First-principles data

Within ωB97X-D3(BJ), gaseous FNO (name: nitrosyl fluoride) is found to have a harmonic wavenumber of normal mode 1 of 3 in order of increasing frequency of 576 1/cm, a harmonic wavenumber of normal mode 2 of 3 in order of increasing frequency of 826 1/cm and a harmonic wavenumber of normal mode 3 of 3 in order of increasing frequency of 1962 1/cm. C on O's site next to a vacancy of O in alpha-Al2O3 (R-3c) (charge 0, C1 symmetry, local vibrational mode: the 2nd highest of 2, mainly a stretch of Al-C) was studied in PBEsol at r²SCAN's lattice (remark: its lab check passed, but had no case like this; may lie within the host's longitudinal optical band), where its wave number within the harmonic approximation equals 874 1/cm. The band of the rock of PH2 bonded to Si (one mode per cell) at the reacting site after the step PH3(g) → PH2* + H* (at an adatom and the nearest rest atom (bare Si and bare Si)) on clean Si(111)-2×2 with adatoms (1.5 nm² cell) was studied in r²SCAN+rVV10 (remark: the product may have lower forms), where its wave number (harmonic) equals 691 1/cm and its harmonic frequency ω of the deuterated analog (D for H) equals 511 1/cm. Within rev-vdW-DF2, the band of the rock of NH2 bonded to N (mixed with the bend of NH bonded to Mo and N; one mode per cell) at the reacting site after the step N-MoF5* + N2H4 → N-MoF4(NHNH2)* + HF (earlier: MoF6 binds at N-H and loses F as HF; one surface proton had also moved) on β-Si3N4(0001) covered with NH2 (6.0 nm⁻²) and NH (6.0 nm⁻²) (1.5 nm² cell) (remark: such values missed their lab check in r2SCAN+rVV10; the product may have lower forms) is found to have a wave number (harmonic) of 1187 1/cm. Within PBEsol, the band of the bend of OH bonded to two Hf (the higher in wavenumber of 2 such; 3 modes per cell) at the reacting site before the step O-H* + HfI4 → O-HfI3* + HI on hydroxylated m-HfO2(-111) with 2.3 terminal and 2.3 bridging OH groups per nm² (1.3 nm² cell) (remark: such values missed their lab check in r2SCAN+rVV10) is found to have an intensity-weighted ⟨ν̃_harm⟩ of 1145 1/cm. The band of the Al-N stretch of NH2 bonded to Al (mixed with the motion of the slab's own bonds; the lower in wavenumber of 2 such; 2 modes per cell) at the reacting site before the step N-H* + Hf(NMe2)4 → N-Hf(NMe2)3* + HNMe2 on AlN(10-10) surface with each top-layer Al capped by one NH2 and each top-layer N by one H (0.9 nm² cell) was studied in rev-vdW-DF2, where its intensity-weighted ⟨ν̃_harm⟩ equals 693 1/cm. The band of the symmetric C-H stretch of CH3 bonded to N (4 modes per cell) at the reacting site after the step O-H* + HfCp(NMe2)3 → O-Hf(C5H5)(NMe2)2* + HNMe2 on OH-terminated α-cristobalite SiO2(101) with 4.9 single Si-OH groups per nm² (1.6 nm² cell) was studied in r²SCAN+rVV10 (remark: such values missed their lab check in r2SCAN+rVV10; the product may have lower forms), where its intensity-weighted ⟨ν̃_harm⟩ equals 2950 1/cm, its fundamental frequency in the Morse oscillator model equals 2819 1/cm and its harmonic frequency ω of the deuterated analog (D for H) equals 2120 1/cm. Within r²SCAN+rVV10, the band of the wag of SiH2 bonded to two Ge (mixed with the bend of SiH bonded to Cl and two Ge; one mode per cell) at the reacting site before the step Cl* + H* → HCl(g) (with both atoms from the first of two neighbouring top atoms that aren't dimerised (SiH-Cl and SiH-H); each site atom also has an outer H) on otherwise H-covered Ge(001)-2×1, with its top layer of Si (2.6 nm² cell) is found to have a wave number (harmonic) of 651 1/cm and a harmonic frequency ω of the deuterated analog (D for H) of 484 1/cm. The V_Hf-H_i complex in ordered Hf0.5Zr0.5O2 (Pc, monoclinic) (polar orthorhombic phase, Hf and Zr in alternate (001) planes, charge -3, C1 symmetry, local vibrational mode: the highest of 2, mainly a stretch of O-H) was studied in PBEsol at r²SCAN's lattice, where its wave number within the harmonic approximation equals 3586 1/cm. Within ωB97X-D3(BJ), gaseous AuBr3⁻ (doublet, anion of: gold tribromide) is found to have a harmonic wavenumber of normal mode 1 of 6 in order of increasing frequency of 46 1/cm, a harmonic wavenumber of normal mode 2 of 6 in order of increasing frequency of 65 1/cm, a harmonic wavenumber of normal mode 3 of 6 in order of increasing frequency of 74 1/cm, a harmonic wavenumber of normal mode 4 of 6 in order of increasing frequency of 186 1/cm, a harmonic wavenumber of normal mode 5 of 6 in order of increasing frequency of 206 1/cm and a harmonic wavenumber of normal mode 6 of 6 in order of increasing frequency of 249 1/cm. Within ωB97X-D3(BJ), gaseous RuHCl2⁻ (triplet, anion of: dichlorohydridoruthenium) is found to have a harmonic wavenumber of normal mode 1 of 6 in order of increasing frequency of 106 1/cm, a harmonic wavenumber of normal mode 2 of 6 in order of increasing frequency of 109 1/cm, a harmonic wavenumber of normal mode 3 of 6 in order of increasing frequency of 288 1/cm, a harmonic wavenumber of normal mode 4 of 6 in order of increasing frequency of 336 1/cm, a harmonic wavenumber of normal mode 5 of 6 in order of increasing frequency of 527 1/cm and a harmonic wavenumber of normal mode 6 of 6 in order of increasing frequency of 2134 1/cm. Within PBEsol, the band of the bend of SiH bonded to two Ge and Si (2 modes per cell) at the reacting site before the step Si-H* + MoO2Cl2 → Si-MoO2Cl* + HCl on hydrogen-terminated Si0.5Ge0.5(100) (2×1 reconstruction, one hydrogen atom at each end of every dimer) (1.2 nm² cell) (remark: one random arrangement of the alloy) is found to have an intensity-weighted ⟨ν̃_harm⟩ of 577 1/cm. The band of the wag of CH2 bonded to C and S (mixed with the rock of CH3 bonded to C; one mode per cell) at the reacting site after the step EtSH → SEt* + H* (EtSH dissociates at a bond to H) on clean Ru(0001) (1.0 nm² cell) was studied in rev-vdW-DF2 (remark: such values missed their lab check in r2SCAN+rVV10; the product may have lower forms), where its wave number (harmonic) equals 1197 1/cm. The B_Ga-Mg_Ga complex in gallium(III) nitride (charge -1, C1 symmetry, local vibrational mode: the 6th highest of 8, in a phonon gap) was studied in r²SCAN (remark: its lab check passed, but had no case like this), where its wave number within the harmonic approximation equals 468 1/cm and its mode wavenumber in the harmonic approximation (defect B as B-10 rather than B-11) equals 472 1/cm. Interstitial H in HfSiO4 (I41/amd) (charge +1, C1 symmetry, local vibrational mode: the 2nd highest of 4, a bend or wag of H across its bond to O) was studied in RPBE at r²SCAN's lattice, where its wave number within the harmonic approximation equals 1236 1/cm. Within PBEsol at r²SCAN's lattice, C_O in beta-gallia (C2/m, monoclinic) (charge +4, at a 4-fold site of Ga and a 3-fold site of O, C1 symmetry, local vibrational mode: the highest of 3 found about its light atoms) (remark: its lab check passed, but had no case like this; further local modes may be missing) is found to have a harmonic wavenumber for a supercell of 80 lattice sites with single-k-point sampling of 1384 1/cm.